BaLa2Ga5 (space group R-3m) by r²SCAN+rVV10 => net magnetic moment 0.00 μB/atom
LiPt2Al (space group Fm-3m) by r2SCAN => net magnetic moment 0.00 μB/atom
Cs2RbTh6Ga14 (space group P6/mmm) by r²SCAN+rVV10 => net magnetic moment 0.00 μB/atom
InCl (space group F-43m) by r²SCAN+rVV10 => net magnetic moment 0.00 μB/atom